{"formula": "Mg2AgAlS4", "sg": "I-42m", "case": "(100) surface, 8.5 Å film", "xc": "HSE06 hybrid DFT", "calculated band gap [eV]": 2.5}
{"formula": "CuInS2(11-20) surface", "sg": "R3m", "case": "5.8 Å thick layer", "xc": "DFT-LDA", "calculated band gap [eV]": 0.2, "expt.": "bulk CuInS2 (chalcopyrite, I-42d): band gap 1.53 eV"}
{"formula": "CaIn2Ir4Sn4", "case": "(001) film, about 14 Å thick (on the ordered crystal's own axes), with Si for the outermost Sn", "xc": "HSE06 hybrid DFT", "calculated band gap [eV]": 0.0}
{"formula": "IrCu", "case": "(100) film, roughly 11 Å in thickness, corresponding to a {111} face of the cubic parent", "xc": "HSE06 hybrid DFT", "calculated band gap [eV]": 0.0}
{"formula": "Rh2NiZn3(10-10) surface", "sg": "P-3m1", "case": "3.6 Å thick layer", "xc": "r2SCAN+rVV10", "calculated band gap [eV]": 0.0}
{"formula": "Sn2GeSSe5", "sg": "Cm", "xc": "vdW-DF3-opt1", "calculated band gap [eV]": 0.4}
{"formula": "Rb2ZrCl2I4(001) surface", "sg": "C2/m", "case": "6.4 Å thick layer", "xc": "r2SCAN+rVV10", "calculated band gap [eV]": 2.3}
{"formula": "PdAgZn2", "sg": "Fm-3m", "case": "(110) surface, 6.5 Å film", "xc": "r2SCAN+D3(BJ)", "calculated band gap [eV]": 0.0}
{"formula": "HfTaC2(100) surface", "sg": "P4/nmm", "case": "8.0 Å thick layer", "xc": "HSE12s", "calculated band gap [eV]": 0.0}
{"formula": "Au2Ni3Sn2(0001) surface", "sg": "R-3m", "case": "13.5 Å thick layer", "xc": "HSE12s", "calculated band gap [eV]": 0.0}
{"formula": "Li2TlMnBr6", "sg": "P-1", "case": "(100) surface, 20.8 Å film", "xc": "HSEsol", "remark": "doubtful: the cells may differ in a second way, such as a distortion that only some of them made, so their differences needn't come from the stated change", "calculated band gap [eV]": 0.5}
{"formula": "Nb4RhPt3", "sg": "P4/mmm", "xc": "HSE06 hybrid DFT", "calculated band gap [eV]": 0.0}
{"formula": "ScNiAl2(001) surface", "sg": "Cmcm", "case": "13.3 Å thick layer", "xc": "HSE06 hybrid DFT", "calculated band gap [eV]": 0.0}
{"formula": "HfGeO4", "sg": "Cmmm", "case": "(010) surface, 6.6 Å film", "xc": "HSE06@PBE", "calculated band gap [eV]": 3.9}
{"formula": "Tl5AgO2S", "sg": "P4/mmm", "xc": "GGA-PBEsol", "calculated band gap [eV]": 0.0}
{"formula": "CaLa2Ru(100) surface", "sg": "C2/m", "case": "6.3 Å thick layer", "xc": "rev-vdW-DF2", "calculated band gap [eV]": 0.0}